Calculated properties

Formula & Symmetry & System & Functional & Remark & Result & experiment \\
\hline
GaRhCaSr & #160 & - & SevenNet-l3i5 (machine-learned potential) & - & bulk modulus B$_0$ 27 GPa & - \\
V$_2$ZrN$_3$ & #129 & - & r2SCAN & - & density 6.490 g/cm³; mean nearest-neighbour (NN) spacing 2.022 Å; a-axis lattice constant 3.046 Å; lattice constant c 12.97 Å; mean V-site bond distance (CN = 6) 2.138 Å & - \\
CdCu6Si & P-6m2 & - & r2SCAN & - & density 8.625 g/cm³; mean nearest-neighbour (NN) spacing 2.557 Å; a-axis lattice constant 5.246 Å; lattice constant c 4.215 Å; mean Cd-site bond distance (CN = 12) 2.630 Å & - \\
open-framework silicon (Si24) & - & biaxially strained by -1% in the (010) plane & LDA & without LO-TO splitting & ω$_{max}$(Γ) 543 1/cm & unstrained Si (diamond, Fd-3m): highest zone-centre phonon 519.5 cm⁻¹ (Raman) \\